| formula | theory | largest atomic spin magnetic moment [μ_B] |
|---|---|---|
| cochromite (cobalt chromite) | r2SCAN | 2.880 |